First-principles data

r2SCAN predicts that the (001) surface of HfRhAl (Pnma) (11.2 Å film) has a work function of 3.9 eV.

PBEsol gives Sn3FeLa(1 0 0) surface (I4mm) (d_slab = 9.3 Å) a work function of 4.0 eV.

r2SCAN predicts that PdRh2(1 0 0) surface (I4/mmm) (d_slab = 8.1 Å) has a work function of 4.6 eV.

vdW-DF-C09 predicts that Bi2Ir(0 0 1) surface (C2/m) (d_slab = 5.8 Å) (remark: doubtful: the cells may differ in a second way, such as a distortion that only some of them made, so their differences needn't come from the stated change) has a work function of 4.1 eV.

PBEsol predicts that ULiN2(0 0 1) surface (I41/amd) (d_slab = 11.0 Å) has a work function of 1.8 eV.

PBEsol predicts that a film, in (110) orientation, of SnAs (ca. 12 Å thick) has a work function of 4.5 eV.

r2SCAN predicts that GaPdRh(1 1 0) surface (I4mm) (d_slab = 12.3 Å) has a work function of 4.9 eV.

PBEsol gives a film, in (10-10) orientation, of IrRu2Sc3 (~8 Å slab cut parallel to the {211} planes of the cubic parent structure) a work function of 3.8 eV.

PBEsol predicts that the (0001) surface of D019 MoCo3 (P63/mmc) (6.0 Å film) has a work function of 5.1 eV.

HISS gives Zn5RhY6(0 1 0) surface (Cmmm) (d_slab = 14.8 Å) a work function of 3.6 eV.

r2SCAN gives Ru6TaTi5(0 0 1) surface (Immm) (d_slab = 13.0 Å) a work function of 4.5 eV.

r2SCAN+D3(BJ)-ATM predicts that a neutral vacant Te site (next to 3 Hf) in a sheet of NbHf2Te6 (27-atom supercell) has a work function of 4.8 eV.

vdW-DF-cx gives a film, in (0001) orientation, of CuAu3 (film thickness ca. 12 Å, {0001} surface in the underlying hexagonal setting, Ag substitution at the outermost Au positions) a work function of 4.8 eV.

MS0 predicts that NbTiCAs(11-20) surface (P-3m1) (d_slab = 8.1 Å) has a work function of 4.1 eV.

AM05 predicts that GaPtBa(0 0 1) surface (P213) (d_slab = 6.8 Å) (remark: doubtful) has a work function of 2.3 eV.

rev-vdW-DF2 gives Zn2Rh4Sr3(0 0 1) surface (C2/m) (d_slab = 8.3 Å) a work function of 3.1 eV.

HSE06 gives the (10-10) surface of Ca3AuSn3Ge2 (P-62m) (6.5 Å film) (remark: doubtful) a work function of 3.2 eV.

PBEsol predicts that PtGeSb(0 0 1) surface (P21/c) (d_slab = 11.7 Å) has a work function of 4.6 eV.

r2SCAN predicts that PtSr2I(0 0 1) surface (P21/m) (d_slab = 9.0 Å) has a work function of 3.0 eV.

HSE06 gives a film, in (100) orientation, of CuAu5 (approx. thickness 10 Å, Pd instead of the outermost Au) a work function of 4.9 eV.

PBEsol predicts that NiFeSe4(0 1 0) surface (P21/c) (d_slab = 11.6 Å) has a work function of 4.8 eV.

r2SCAN gives the (010) surface of Sr2Bi2O2Se3 (C2/m) (6.1 Å film) a work function of 3.7 eV.

r2SCAN predicts that InZnSr4(1 1 0) surface (P4/mmm) (d_slab = 11.2 Å) has a work function of 2.7 eV.

r2SCAN predicts that Zn2AuY3(1 1 0) surface (P4/mmm) (d_slab = 7.5 Å) has a work function of 3.6 eV.

HSE06 gives Mo4V3(1 0 0) surface (I4/mmm) (d_slab = 6.1 Å) a work function of 3.9 eV.

HSE06 gives the (100) surface of VW8 (I4/mmm) (9.4 Å film) a work function of 4.1 eV.

r2SCAN predicts that Ag5Pt6(1 0 0) surface (C2/m) (d_slab = 14.7 Å) has a work function of 5.3 eV.

EV93 predicts that Au2Ba(1 1 0) surface (I41/amd) (d_slab = 4.7 Å) has a work function of 2.3 eV.

r2SCAN gives the (11-20) surface of Ti4SnPN2 (P-6m2) (7.8 Å film) a work function of 3.7 eV.

BEEF-vdW predicts that Ag5Pt(10-10) surface (P-62m) (d_slab = 4.3 Å) has a work function of 4.6 eV.

HISS predicts that AlNb4SiC2(11-20) surface (P-6m2) (d_slab = 4.7 Å) has a work function of 3.9 eV.

PBEsol predicts that Ni3N(11-20) surface (P6322) (d_slab = 9.1 Å) has a work function of 4.6 eV.